Compound & Case & Method & Remark & Core-level Ca 2p binding-energy shift (relative to the perfect crystal) [eV] \\
\hline
fluorite CaF₂ & defect pair of an O-for-F substitution and a vacant F site, charge 0, atom: Ca with 1 O at 2.21 Å and 6 F at 2.31 to 2.42 Å, 2.2 Å from the defect & PBEsol ΔSCF on r2SCAN geometries & such values missed their lab check, which had only other elements & -1.01 \\